Within TASK, N_O+F near the a-SiO2/a-InGaZnO4 interface (model 2) (3.5 Å from interface 1 on the amorphous InGaZnO4 side) (remark: one site in one model; one charge is only metastable; includes a wider rearrangement of the stack; an unsure charge correction; the same calculation in HSE06 missed its lab check) is found to have a +5/+4 CTL referenced to the VBM of amorphous InGaZnO4 of -1.54 eV. near-interface In_Hf in an a-HfO2/a-InGaZnO4 stack (at a depth of 5.7 Å in amorphous HfO2 from interface 1, 7-fold coordinated by O) was studied in HSE06 (remark: one site in one model; involves a charge at which the stack's own anions bond to each other; not converged with the cell's size; this method missed its lab check), where its +1/-1 CTL referenced to the VBM of amorphous InGaZnO4 equals 1.74 eV, its trap depth below the conduction band of amorphous InGaZnO4, +1/-1 transition equals 0.88 eV, its +1/-1 CTL referenced to the VBM of amorphous HfO2 equals 1.33 eV and its trap depth below the conduction band of amorphous HfO2, +1/-1 transition equals 4.23 eV.